Calculated properties

tetragonal HgZn₄Te₄S (space group #82) was studied in HSE06 hybrid DFT, where its formation enthalpy equals -0.6 eV atom⁻¹.
Within mBEEF, tetragonal barium zinc silicide BaZn₄Si₃ (space group #123) (remark: doubtful: it includes the strain energy of another functional's geometry) is found to have a formation enthalpy of -0.1 eV atom⁻¹.
cubic Pd-Ni compound PdNi (space group #221) was studied in PET-OMat-S (machine-learned potential), where its formation enthalpy equals 0.1 eV atom⁻¹.
Within MS2, monoclinic AgCuGa₂S₂Te₂ (space group #5) (remark: doubtful: it includes the strain energy of another functional's geometry) is found to have a formation enthalpy of -0.3 eV atom⁻¹.